Within HSE06, Pt5Ni2 in I4/mmm (+1.5% uniaxial strain along [110]) (remark: doubtful: the cells may be in different spin or electronic states, so their differences needn't come from the stated change) is found to have a density of states within about 0.2 eV of the Fermi level of 0.543 states/eV per atom, a spin polarisation near the Fermi level of -45.68 %, a largest spin moment on one atom of 1.089 μB, an energy relative to the unstrained cell of -3.116 meV/atom and a uniaxial stress, positive in tension of 0.423 GPa. Within HSE06, Nb<sub>2</sub>MoSe<sub>4</sub>Te<sub>2</sub> in P3m1 is found to have a density of states within about 0.2 eV of the Fermi level of 0.176 states/eV per atom, a spin polarisation near the Fermi level of -44.67 % and a largest spin moment on one atom of 0.703 μB. Within HSE06, Nb6NiBi2 in P-62m is found to have a density of states within about 0.2 eV of the Fermi level of 0.560 states/eV per atom. Pt<sub>2</sub>Cu<sub>7</sub> in Immm was studied in HSEsol, where its density of states within about 0.2 eV of the Fermi level equals 0.314 states/eV per atom.